Calculations on PuGe3 (space group Pm-3m, No. 221) with r²SCAN yield a CIELAB lightness L* of 86, a CIELAB a* of -1, a CIE b* of 4 and a CIELAB chroma C* of 4.
With r²SCAN, we obtain for Al2VTa (space group P4/mmm, No. 123) a CIELAB lightness L* of 79, a CIELAB a* of 2, a CIE b* of 6 and a CIELAB chroma C* of 6.
With r²SCAN, we obtain for IrRh2Y5 (space group Pbam, No. 55) a CIELAB lightness L* of 75, a CIELAB a* of 0.00, a CIE b* of -3 and a CIELAB chroma C* of 3.
Calculations on Dy2ReC2 (space group Pnma) with r²SCAN yield a CIELAB lightness L* of 70, a CIELAB a* of 2, a CIE b* of -1 and a CIELAB chroma C* of 2.
Calculations on Pt3Se4 (space group R-3m) with r2SCAN+rVV10 yield a CIELAB lightness L* of 81, a CIELAB a* of 0.00, a CIE b* of 0.00 and a CIELAB chroma C* of 0.00.
With r²SCAN, we obtain for Pd2La2Sb (space group P4/mbm, No. 127) a CIELAB lightness L* of 72, a CIELAB a* of 7, a CIE b* of 1 and a CIELAB chroma C* of 7.
Calculations on AlLa (space group Cmcm, No. 63) with r²SCAN yield a CIELAB lightness L* of 83, a CIELAB a* of 0.00, a CIE b* of -1 and a CIELAB chroma C* of 1.
Calculations on A15 Nb3Si (space group Pm-3n, No. 223) with r²SCAN yield a CIELAB lightness L* of 80, a CIELAB a* of -2, a CIE b* of 4 and a CIELAB chroma C* of 5.